First-principles data

r2SCAN+rVV10 gives triclinic C20H20F6O4PS8 (space group No. 2) a mean Bader charge (C) of 0.09 e, a mean Bader charge (H) of 0.07 e, a mean Bader charge (P) of 4.00 e, a mean Bader charge (O) of -1.12 e, a mean Bader charge (S) of 0.29 e and a mean Bader charge (F) of -0.83 e.

r2SCAN+rVV10 gives rhombohedral LuFrPo2 (space group No. 166) a mean Bader charge (Fr) of 0.73 e, a mean Bader charge (Lu) of 1.76 e and a mean Bader charge (Po) of -1.25 e.

r2SCAN+rVV10 predicts that orthorhombic ZnYTlSe3 (space group No. 63) has a mean Bader charge (Tl) of 0.63 e, a mean Bader charge (Y) of 1.95 e, a mean Bader charge (Zn) of 0.70 e and a mean Bader charge (Se) of -1.10 e.

r2SCAN meta-GGA gives orthorhombic Sn4Mg4Ca3 (space group No. 71) a mean Bader charge (Ca) of 1.37 e, a mean Bader charge (Mg) of 1.46 e and a mean Bader charge (Sn) of -2.49 e.

r2SCAN+rVV10 predicts that triclinic NpAgH2Cl8 (space group No. 2) has a mean Bader charge (Ag) of 0.66 e, a mean Bader charge (Np) of 2.35 e, a mean Bader charge (H) of 0.35 e and a mean Bader charge (Cl) of -0.47 e.

r2SCAN meta-GGA predicts that hexagonal ZnMnRbH6 (space group No. 187) has a mean Bader charge (Rb) of 0.83 e, a mean Bader charge (Mn) of 0.91 e, a mean Bader charge (Zn) of 0.77 e and a mean Bader charge (H) of -0.42 e.

r2SCAN meta-GGA predicts that Fr2Na3H5 (space group C2/m) has a mean Bader charge (Fr) of 0.75 e, a mean Bader charge (Na) of 0.82 e and a mean Bader charge (H) of -0.79 e.

r2SCAN+rVV10 predicts that orthorhombic Ge3Te2Se (space group No. 59) has a mean Bader charge (Ge) of 0.52 e, a mean Bader charge (Te) of -0.43 e and a mean Bader charge (Se) of -0.69 e.

r2SCAN meta-GGA gives tetragonal In7AuLa2 (space group No. 99) a mean Bader charge (La) of 1.48 e, a mean Bader charge (Au) of -1.28 e and a mean Bader charge (In) of -0.24 e.

r2SCAN+rVV10 predicts that triclinic Y10B2Br15 (space group No. 2) has a mean Bader charge (Y) of 1.71 e, a mean Bader charge (B) of -2.67 e and a mean Bader charge (Br) of -0.78 e.

r2SCAN meta-GGA predicts that tetragonal LaOS (space group No. 139) has a mean Bader charge (La) of 2.07 e, a mean Bader charge (O) of -1.34 e and a mean Bader charge (S) of -0.74 e.

r2SCAN meta-GGA gives tetragonal Ni4FeTi5 (space group No. 123) a mean Bader charge (Ti) of 1.29 e, a mean Bader charge (Fe) of -1.25 e and a mean Bader charge (Ni) of -1.30 e.

r2SCAN+U gives cubic NpNiRa2O6 (space group No. 225) a mean Bader charge (Ra) of 1.63 e, a mean Bader charge (Ni) of 1.35 e, a mean Bader charge (Np) of 2.70 e and a mean Bader charge (O) of -1.22 e.

r2SCAN+rVV10 gives monoclinic C5H7ClNO4PZn (space group No. 14) a mean Bader charge (N) of -1.37 e, a mean Bader charge (H) of 0.27 e, a mean Bader charge (Zn) of 1.35 e, a mean Bader charge (C) of 0.20 e, a mean Bader charge (P) of 3.88 e and a mean Bader charge (O) of -1.51 e.

r2SCAN+rVV10 predicts that C11H12N2O3S (space group P-1) has a mean Bader charge (C) of 0.41 e, a mean Bader charge (H) of 0.13 e, a mean Bader charge (O) of -1.19 e, a mean Bader charge (N) of -1.32 e and a mean Bader charge (S) of 0.14 e.

r2SCAN meta-GGA gives Mn2Fe2NiIrGa2 (space group P-4m2) a mean Bader charge (Mn) of 0.60 e, a mean Bader charge (Fe) of 0.09 e, a mean Bader charge (Ni) of -0.53 e, a mean Bader charge (Ir) of -1.33 e and a mean Bader charge (Ga) of 0.24 e.

r2SCAN meta-GGA gives monoclinic CaEu2B2O6 (space group No. 12) a mean Bader charge (Ca) of 1.58 e, a mean Bader charge (Eu) of 1.61 e, a mean Bader charge (B) of 2.39 e and a mean Bader charge (O) of -1.60 e.

r2SCAN+rVV10 predicts that orthorhombic PaAg3Cl8 (space group No. 21) has a mean Bader charge (Ag) of 0.60 e, a mean Bader charge (Pa) of 2.65 e and a mean Bader charge (Cl) of -0.56 e.

r2SCAN meta-GGA predicts that orthorhombic PdK2S2 (space group No. 71) has a mean Bader charge (K) of 0.80 e, a mean Bader charge (Pd) of 0.21 e and a mean Bader charge (S) of -0.91 e.

r2SCAN meta-GGA predicts that hexagonal Sn3ZnZr5 (space group No. 193) has a mean Bader charge (Zr) of 1.15 e, a mean Bader charge (Zn) of -1.06 e and a mean Bader charge (Sn) of -1.56 e.

r2SCAN meta-GGA predicts that monoclinic Sn2In2Ir3 (space group No. 12) has a mean Bader charge (Ir) of -0.90 e, a mean Bader charge (In) of 0.73 e and a mean Bader charge (Sn) of 0.62 e.

r2SCAN meta-GGA gives hexagonal Zn2Zr (space group No. 194) a mean Bader charge (Zr) of 1.44 e and a mean Bader charge (Zn) of -0.72 e.

r2SCAN meta-GGA predicts that orthorhombic MnLiH3 (space group No. 59) has a mean Bader charge (Li) of 0.88 e, a mean Bader charge (Mn) of 0.84 e and a mean Bader charge (H) of -0.57 e.

r2SCAN+rVV10 predicts that monoclinic AlCsP2SeS6 (space group No. 5) has a mean Bader charge (Cs) of 0.85 e, a mean Bader charge (Al) of 2.36 e, a mean Bader charge (P) of 1.42 e, a mean Bader charge (Se) of -0.27 e and a mean Bader charge (S) of -0.96 e.